DFT results

compound; space group; case; functional; remark; result; observed
NaInS2; R-3m, no. 166; -; DFT-PBE; -; computed band gap 1.89 eV; band gap 2.3 eV
tetragonal silver indium diselenide(110) surface; -; film thickness 6.6 Å; LAK; -; conduction band minimum below the vacuum level 4.16 eV; -
Cd2TeS; P-4m2; -; r²SCAN+D3(BJ); -; compression modulus 51 GPa; -
NiAl5(001) surface; P2/m, no. 10; film thickness 19.4 Å; DFT-PBEsol; doubtful: the cells may differ in a second way, such as a distortion that only some of them made, so their differences needn't come from the stated change; γ_surf 0.91 J/m²; -
TiWAlSn3; Cc, no. 9; -; DFT-PBEsol; -; average volume per atom 20.1 A^3/atom; -
fcc magnesium metal; -; neutral H in an interstitial position, 36-atom supercell, referenced to the pure elements; LAK; doubtful: it includes the strain energy of another functional's geometry; formation enthalpy 0.14 eV; -
hafnium dioxide (HfO2); P42/nmc, no. 137; (100) surface plane, film thickness 3.6 Å; DFT-PBEsol; -; conduction band minimum below the vacuum level 2.21 eV; HfO2 (phase not stated): electron affinity 2.7 eV
ScYAlN3; P3m1, no. 156; -; DFT (r2SCAN); -; computed band gap 0.67 eV; -
ordered GeTe0.25Se0.75; R3m, no. 160; -; PET-OMAD-S (machine-learned potential); -; ΔHf -0.19 eV atom⁻¹; -
InAl2N3; P3m1; neutral Al vacancy (site 3 of 4), 36-atom cell, from the pure elements; PET-OMat-S (machine-learned potential); -; formation enthalpy 8.00 eV; -
gallium orthophosphate (GaPO4); C2221, no. 20; (110) surface plane, film thickness 4.8 Å; HSE06@PBE; -; ionisation energy 9.67 eV; -
TiVGe2Si2(110) surface; F222, no. 22; film thickness 4.1 Å; DFT (LDA); doubtful: it includes the strain energy of another functional's geometry; γ_surf 1.56 J/m²; -